At the DFT-PBEsol level, the band of the O-H stretch of hydrogen-bonded OH bonded to two Hf (the lower in wavenumber of 2 such; one mode per cell) at the reacting site after the step O-H* + O-HfCl3* → (O)2HfCl2* + HCl (earlier: HfCl4 binds at O-H and loses Cl as HCl; one surface proton had also moved) on hydroxylated monoclinic HfO2(001), with 7.6 bridging OH per nm² (1.1 nm² cell) (remark: such values missed their lab check in r2SCAN+rVV10; the product may have lower forms) shows a vibrational frequency in the harmonic approximation of 2588 cm⁻¹.
At the DFT-r2SCAN level, the nearest metal to an H on metal at an O vacancy holding one H (charge +1) in amorphous indium gallium zinc oxide with an atomic ratio of In:Ga:Zn = 2:1:1 (remark: such values missed their lab check, which had only other elements; a learned potential made the glass; some sites include a lasting rearrangement of the glass) shows a mean abs(C_Q) of ¹¹⁵In over 9 sites where the atom is In of 247 MHz, a smallest ¹¹⁵In NMR quadrupolar coupling magnitude C_Q among 9 sites where the atom in question is indium of 111 MHz, a max. absolute ¹¹⁵In QCC (C_Q, 9 In sites) of 406 MHz, a standard deviation (1σ) of the magnitude of the ¹¹⁵In quadrupolar coupling constant C_Q over 9 In sites of 113 MHz, a magnitude of the ¹¹⁵In quadrupole coupling constant C_Q (e²qQ/h), mean of 6 sites bonded to 4 O and 1 H of 279 MHz and a magnitude of the ¹¹⁵In quadrupole coupling constant C_Q (e²qQ/h), mean of 3 sites bonded to 5 O and 1 H of 181 MHz.
According to RPBE//rev-vdW-DF2, H2O adsorbed on Ti5Si3(0001) exposing both Si and Ti atoms (remark: the same calculation in rev-vdW-DF2 missed its lab check; the program warned about an electronic state) has an adsorbate binding energy (negative = attractive) of -0.52 eV.
At the DFT-r2SCAN level, Co on Cd's site in zinc-blende CdTe (space group F-43m) (in its lowest form at each charge) (remark: not checked against measurements) shows a relaxation volume of the defect with charge 0 of -19.3 Å³, a slope of the defect formation energy versus biaxial strain in the (001) plane (tensile positive) for charge state 0 of 32 meV/% and a slope of defect formation energy vs. axial tensile strain, uniaxial stress in the [110] direction, q = 0 of 16 meV/%.
According to ωB97M-V/C-PCM//B3LYP-D4, the conversion of CH3C(O)OOH and SiH2(CH3)2 to CH3COOH and SiH(OH)(CH3)2 in an aqueous medium (1 M in pure H2O, no dissociation, no explicit solvent waters) (remark: checked against only a few measurements) has a Gibbs free energy change for the reaction at 25 °C of -429.1 kJ/mol.
According to r2SCAN+rVV10, the band of the antisymmetric Ru-O stretch of O bonded to four Ru (the lower in wavenumber of 2 such; one mode per cell) at the reacting site after the step RuCp2 → Ru(C5H5)* + C5H5* on Ru(0001) with a (2×2) O adlayer at quarter-monolayer coverage in hcp hollows (supercell cross-section 1.0 nm²) (remark: the product may have lower forms) has a mean bond distance of the stretching bonds of 2.051 Å and a bond-parallel Cartesian force constant k∥ between the two bonded atoms of 7.6 eV/Å².
At the RPBE on rescaled r2SCAN geometries level, interstitial S in NbAl3 (space group I4/mmm) (most stable site, S next to 3 Al and 2 Nb, S taken from S2 gas) (remark: not checked against measurements) shows a solution energy without ZPE correction of 3.17 eV and a solution energy E_sol with r²SCAN ZPE of 3.23 eV.
According to ωB97M-V/C-PCM//B3LYP-D4, water attack on cluster-modeled SiO2 (SiF3-OSi(OH)3) with Si-O bond rupture in aqueous solution (2 additional explicit water molecules, pure water, associative mechanism) (remark: this method missed its lab check) has a Gibbs free energy barrier at 25 °C (largest rise from the reactants or any preceding minimum) of 36.1 kJ/mol and a decadic logarithm of the Eyring–Polanyi rate per bond in s⁻¹ at 25 °C in neat water of 6.5.
At the DFT-r2SCAN level, rock salt Al0.75Sc0.25N with P on 2.08% of the anion sites (unstressed, disorder represented by a single Al36Sc12PN47 quasirandom cell) (remark: not checked against measurements) shows a unit-cell parameter a of 4.201 Å.
At the rev-vdW-DF2 level, NH2NH(a) → NH2(a) + NH(a) on the nickel (111) surface shows a N–N separation in the transition state of the bond undergoing scission of 1.92 Å, a ν_imag of the transition state (magnitude, slab frozen) of 483 cm⁻¹, a net adsorbate charge at the transition state from Bader analysis of -0.54 e and a zero-point energy correction to the forward activation energy of -0.12 eV.
At the r2SCAN on HSE06 geometries level, the Y-Mg pair (Y_Al–Mg_Al) in alpha-alumina (q = +2, S = 3/2, approximately C1 symmetry) shows a net unpaired spin on all aluminum atoms combined of -0.06 electrons, a net unpaired spin on all magnesium atoms combined of 0.00 electrons, a net unpaired spin on all oxygen atoms combined of 3.04 electrons and a net unpaired spin on all yttrium atoms combined of 0.02 electrons.
According to DFT-r2SCAN, interstitial Br in titanium trialuminide (space group #139) (lowest-energy site, kick-out configuration: Br on Al site with the Al atom ejected, Br coordinated by 6 Al and 3 Ti, host Al off lattice sites) has a Br Bader charge of -1.20 e and a V_Bader(Br) of 22.1 Å³.